Zr/Ga₂AsSb(110); r²SCAN; interfacial energy: -1.48 J m⁻²
IrO₂(110) (P4₂/mnm) contact on AlN(101̄0) (P6₃mc); r2SCAN+rVV10 with HSE06 band edges (remark: this method failed a lab check: a barrier's change between two metals on one substrate); n-type Schottky barrier: 3.69 eV; p-type Schottky barrier: 1.96 eV
P43212 ZnP2(001) on Cmcm NaAlF4(010); r2SCAN+rVV10; W_sep: 0.239 J m⁻²; smallest cross-interface atomic separation: 2.64 Å; interface dipole (ID): 0.832 eV
Ca(111) on CaF2(111) (fluorite structure); r2SCAN+rVV10 (remark: this method failed a lab check: a work of adhesion's change between two substrates); W_sep: 0.620 J m⁻²; adhesion energy Wad (capped at twice the metal's surface energy): 0.623 J m⁻²; equilibrium contact angle: 83.8 °